DFT results

## bare AlN(10-10), C atom (bonded to 3 H and Si; C-Si 1.87 Å) of intact adsorbed SiMe2(NMe2)2, coverage 1.08 per nm²
HSE06 ΔSCF on r2SCAN+rVV10 geometries results
remark: its lab check passed, but had no case like this; at best metastable, as a reacted form is lower
core-level C 1s binding energy (from the vacuum level of the adsorbate-free surface, calibrated to one measured line): 290.83 eV

## adsorbate-free Co(0001), C atom (bonded to H and 2 C, and to Co of the surface; one of 2 alike) of intact adsorbed pyrrole, adsorbed at a surface density of 1.19 × 10¹⁴ per cm²
r2SCAN ΔSCF on r2SCAN+rVV10 geometries results
remark: its lab check passed, but had no case like this
core-level C 1s binding energy (from the Fermi level, calibrated to one measured line): 284.39 eV

## Si(100)-(2×1):H,NH2 with one of each on every dimer and all NH2 along the same edge of the row, C atom (in C5H8O2; bonded to O and 2 C, and to Si of the surface) of reacted acetylacetone (enol) (inserted into a surface Si-Si bond), adsorbed at a surface density of 0.85 × 10¹⁴ per cm²
PBEsol ΔSCF on r2SCAN+rVV10 geometries results
remark: other products may be lower
core-level C 1s binding energy (from the vacuum level of the adsorbate-free surface, calibrated to one measured line): 290.31 eV

## clean (001)-oriented C54 TiSi2 surface, C atom (bonded to H and 3 F) of intact adsorbed CHF3, adsorbed at a surface density of 0.64 × 10¹⁴ per cm²
RPBE ΔSCF on r2SCAN+rVV10 geometries results
remark: its lab check passed, but had no case like this; the thin slab distorts; the surface is metastable, as it has a lower form
core-level C 1s binding energy (from the Fermi level, calibrated to one measured line): 292.32 eV

## adsorbate-free Ru(0001), C atom (bonded to 3 H and N, and to Ru of the surface; one of 2 alike) of intact adsorbed Ta(NMe2)5, adsorbed at a surface density of 0.99 × 10¹⁴ per cm²
PBEsol ΔSCF on r2SCAN+rVV10 geometries results
remark: its lab check passed, but had no case like this; at best metastable, as a reacted form is lower
core-level C 1s binding energy (from the Fermi level, calibrated to one measured line): 285.10 eV

## Mo(110), with half a layer of O in threefold hollows (2×1), C atom (bonded to O and 2 C) of intact adsorbed acetone, coverage 0.89 per nm²
r2SCAN ΔSCF on r2SCAN+rVV10 geometries results
core-level C 1s binding energy (from the Fermi level, calibrated to one measured line): 285.59 eV

## SiO2 on 4H-SiC(1-100), mean line of the regular C atoms inside the 4H-SiC in a stack
HSE06 ΔSCF results
remark: one small model of the interface
core-level C 1s binding energy (from the valence band maximum of 4H-SiC, calibrated to one measured line): 281.51 eV

## hydroxylated anatase TiO2(001), with 4.7 terminal OH per nm², C atom (bonded to 3 H and C; 2.2 Å above the adsorbate-free surface's top heavy atom) of intact adsorbed iPrOH, coverage 0.78 per nm²
HSE06 ΔSCF on r2SCAN+rVV10 geometries results
remark: the real surface's full reconstruction is left out
core-level C 1s binding energy (from the vacuum level of the adsorbate-free surface, calibrated to one measured line): 290.34 eV

## amorphous SiO2 with 4.1 F per nm², C atom (in C2H4O; bonded to 3 H and C) of reacted MeCHO (inserted into a surface Si-O bond), coverage 0.69 per nm²
PBEsol ΔSCF on r2SCAN+rVV10 geometries results
remark: its lab check passed, but had no case like this; one small patch, and a learned potential made the glass; the surface is metastable, as it has a lower form; other products may be lower
core-level C 1s binding energy (from the vacuum level of the adsorbate-free surface, calibrated to one measured line): 290.59 eV

## Ir(111), with a quarter layer of O in fcc hollows (2×2), C atom (in C6H5CoO; bonded to H, 2 C and Co; one of 5 alike) of reacted CoCp(CO)2 (split into C6H5CoO (on Ir) and CO (on Ir)), coverage 0.98 per nm²
r2SCAN ΔSCF on r2SCAN+rVV10 geometries results
remark: its lab check passed, but had no case like this; other products may be lower
core-level C 1s binding energy (from the Fermi level, calibrated to one measured line): 284.24 eV

## clean (110) surface of NiAl, C atom (bonded to 2 C and N) of intact adsorbed aniline, adsorbed at a surface density of 1.08 × 10¹⁴ per cm²
RPBE ΔSCF on r2SCAN+rVV10 geometries results
remark: its lab check passed, but had no case like this
core-level C 1s binding energy (from the Fermi level, calibrated to one measured line): 285.76 eV

## hydroxylated monoclinic HfO2 (-111) facet with 2.3 terminal OH and 2.3 μ-OH groups per nm², C atom (bonded to 2 H, C and S) of intact adsorbed EtSH, adsorbed at a surface density of 0.76 × 10¹⁴ per cm²
HSE06 ΔSCF on r2SCAN+rVV10 geometries results
remark: its lab check passed, but had no case like this
core-level C 1s binding energy (from the vacuum level of the adsorbate-free surface, calibrated to one measured line): 290.50 eV

## pristine (-111) facet of m-ZrO2, C atom (in C6H18N3Zr; bonded to 3 H and N; C-N 1.47 Å; one of 5 alike) of reacted Zr(NMe2)4 (split into C6H18N3Zr (on O and Zr) and C2H6N (on Zr)), adsorbed at a surface density of 0.75 × 10¹⁴ per cm²
HSE06 ΔSCF on r2SCAN+rVV10 geometries results
remark: its lab check passed, but had no case like this; other products may be lower
core-level C 1s binding energy (from the vacuum level of the adsorbate-free surface, calibrated to one measured line): 290.58 eV

## bare amorphous InGaZnO4 substrate, C atom (bonded to 3 F and C; C-F 1.33 to 1.34 Å, C-C 1.55 Å) of intact adsorbed hexafluoroacetylacetone (enol), adsorbed at a surface density of 0.86 × 10¹⁴ per cm²
r2SCAN ΔSCF on r2SCAN+rVV10 geometries results
remark: its lab check passed, but had no case like this; one small patch, and a learned potential made the glass; at best metastable, as a reacted form is lower; a bond of the surface opens
core-level C 1s binding energy (from the vacuum level of the adsorbate-free surface, calibrated to one measured line): 297.72 eV

## gaseous chlorodimethylindium (InMe2Cl), C atom (bonded to 3 H and In; one of 2 alike), isolated-molecule calculation
RPBE ΔSCF on r2SCAN+rVV10 geometries results
remark: its lab check passed, but lacked some of these elements
core-level C 1s binding energy (from the vacuum level, calibrated to one measured line): 290.05 eV
core-level C 1s binding-energy shift (relative to C bonded to 4 H in gaseous CH4): -0.79 eV

## hydroxyl-covered (0001) face of alpha-Al2O3 bearing 15.3 bridged OH groups per square nanometre, C atom (in C2F3O2; bonded to 3 F and C) of the adsorbed product of the step OH* + CF3COOH → O2CCF3* + H2O, adsorbed at a surface density of 0.73 × 10¹⁴ per cm²
r2SCAN ΔSCF on r2SCAN+rVV10 geometries results
remark: its lab check passed, but had no case like this; the product may have lower forms
core-level C 1s binding energy (from the vacuum level of the adsorbate-free surface, calibrated to one measured line): 296.84 eV

## clean (110) surface of RuAl, C atom (bonded to 3 H and Ga) of intact adsorbed GaMe3, adsorbed at a surface density of 1.00 × 10¹⁴ per cm²
PBEsol ΔSCF on r2SCAN+rVV10 geometries results
remark: its lab check passed, but had no case like this; at best metastable, as a reacted form is lower
core-level C 1s binding energy (from the Fermi level, calibrated to one measured line): 283.31 eV

## gaseous 1-methoxy-2-methyl-2-propanol (Hmmp), C atom (bonded to O and 3 C), isolated-molecule calculation
RPBE ΔSCF on r2SCAN+rVV10 geometries results
core-level C 1s binding energy (from the vacuum level, calibrated to one measured line): 291.99 eV
core-level C 1s binding-energy shift (relative to C bonded to 4 H in gaseous CH4): 1.15 eV

## bare Cu(111), C atom (bonded to H and 2 N) of intact adsorbed imidazole, coverage 1.14 per nm²
r2SCAN ΔSCF on r2SCAN+rVV10 geometries results
remark: its lab check passed, but had no case like this
core-level C 1s binding energy (from the Fermi level, calibrated to one measured line): 286.48 eV

## gaseous 1,3-cyclohexadiene (chd), C atom (bonded to H and 2 C; C-C 1.34 to 1.46 Å; one of 2 alike), isolated-molecule calculation
PBEsol ΔSCF on r2SCAN+rVV10 geometries results
core-level C 1s binding energy (from the vacuum level, calibrated to one measured line): 290.29 eV
core-level C 1s binding-energy shift (relative to C bonded to 4 H in gaseous CH4): -0.55 eV

## gaseous dimethoxydimethylsilane (SiMe2(OMe)2), C atom (bonded to 3 H and Si; one of 2 alike), isolated-molecule calculation
RPBE ΔSCF on r2SCAN+rVV10 geometries results
core-level C 1s binding energy (from the vacuum level, calibrated to one measured line): 289.89 eV
core-level C 1s binding-energy shift (relative to C bonded to 4 H in gaseous CH4): -0.95 eV

## gaseous chlorodiethylaluminium (AlEt2Cl), C atom (bonded to 2 H, C and Al; one of 2 alike), isolated-molecule calculation
RPBE ΔSCF on r2SCAN+rVV10 geometries results
remark: its lab check passed, but lacked some of these elements
core-level C 1s binding energy (from the vacuum level, calibrated to one measured line): 289.77 eV
core-level C 1s binding-energy shift (relative to C bonded to 4 H in gaseous CH4): -1.07 eV

## gaseous trimethoxy(propyl)silane (Si(nPr)(OMe)3), C atom (bonded to 3 H and C), isolated-molecule calculation
RPBE ΔSCF on r2SCAN+rVV10 geometries results
core-level C 1s binding energy (from the vacuum level, calibrated to one measured line): 290.38 eV
core-level C 1s binding-energy shift (relative to C bonded to 4 H in gaseous CH4): -0.46 eV

## bare Si0.5Ge0.5(100), with buckled dimers (p(2×2)), C atom (bonded to H and 2 C; one of 3 alike) of intact adsorbed pyridine, coverage 0.82 per nm²
r2SCAN ΔSCF on r2SCAN+rVV10 geometries results
remark: one random arrangement of the alloy; less sure, as electrons probably drifted into a level that the hole pulls down
core-level C 1s binding energy (from the vacuum level of the adsorbate-free surface, calibrated to one measured line): 290.44 eV